First-principles data

compound & space group & system & functional & remark & result \\
\hline
CPTi₂ & P6₃/mmc & - & LAK & - & computed E_gap 0.00 eV \\
HfNbAg & P4/nmm & - & r²SCAN & - & density of states within about 0.2 eV of the Fermi energy 0.784 states/eV per atom \\
Cd₂Hg₂Se₅Zn & Cm & +1.5% (001) biaxial strain, out-of-plane dimension fixed & Stillinger-Weber (force field) & without LO-TO splitting & highest optical phonon frequency at Γ 294 cm-1 \\
AuCu₃Pt₂ & P4/mmm & - & HSE06 & without LO-TO splitting & highest optical phonon frequency at Γ 207 cm-1 \\
AuInSTe & Cc & - & HSE06 & - & formation enthalpy -0.39 eV per atom \\
PdSnZr & P6₃/mmc & - & WC & doubtful: it includes the strain energy of another functional's geometry & energy per atom referenced to the F4̄3m structure 103.3 meV/atom \\
LiScAlBiO6 & R3 & - & PBEsol & - & bulk elastic modulus 135 GPa \\
Cs₂F₅Rh & P4/mmm & - & r²SCAN & - & formation enthalpy -2.49 eV per atom \\
In₅P₄Sb & I4̄m2 & under biaxial strain of -2% in the (001) plane & BEEF-vdW & - & atomic volume 28.1 Å3/atom \\
PtSe₃TeTi & P3m1 & - & r2SCAN+D3(BJ) & - & formation enthalpy -0.82 eV per atom \\
CaFeO₂ & C2/m & - & MS-B86bl & - & density of states within about 0.4 eV of the Fermi energy 0.346 states/eV per atom; spin polarisation near the Fermi level -63.99 %; largest atomic spin magnetic moment 3.132 μB \\
O₅Ta₂ & Cmmm & external pressure of 4.5 GPa & PBEsol & without LO-TO splitting & highest optical phonon frequency at Γ 887 cm-1 \\